First-principles data

At the PBEsol+DMFT level, BaIrRhO<sub>6</sub> in No. 149 (pressure: 2 GPa) shows a largest screened d-shell local moment in the paramagnetic phase of 0.039 μ_B, a maximum instantaneous local moment of a d shell of 1.281 μ_B and a mass enhancement m*/m of 1.012.
According to rev-vdW-DF2, BiSe2 in C2/m has an average volume per atom of 27.7 Å³/atom.
At the r²SCAN level, Hf<sub>4</sub>ZrRh in No. 123 (under uniaxial strain of +0.5% in the [001] direction) shows an optical reflectance for 589 nm light of 49.80 %, an index of refraction n for 589 nm light of 3.057, an extinction coefficient k at 589 nm of 2.810, an index of refraction n for 193 nm light of 1.482 and an extinction coefficient k at 193 nm of 2.173.
According to GFN1-xTB (tight binding), Ge<sub>9</sub>C in No. 82 (remark: without LO-TO splitting) has an ω<sub>max</sub>(Γ) of 417 cm^-1.
At the GGA-PBEsol level, Mg2AgH5 in Cmcm shows a softest optical mode frequency at q = 0 (negative if unstable) of -628.4 cm^-1.
At the GFN1-xTB (tight binding) level, 2H-niobium(IV) sulfide (remark: doubtful: it relaxed to a cell whose proportions differ from the given one's by over 8%) shows an average volume per atom of 15.6 Å³/atom.
According to HSE, InAlPSb in P-4m2 (on the lattice of GaAlPSb) has a calculated lowest direct bandgap of 0.860 eV.
At the GGA-PBEsol level, CsRbO<sub>2</sub> in No. 39 (ordered C2 structure with 50% unlike-atom pairs) shows an energy difference ΔE with respect to the C2/c ordered configuration of 0.393 meV per atom.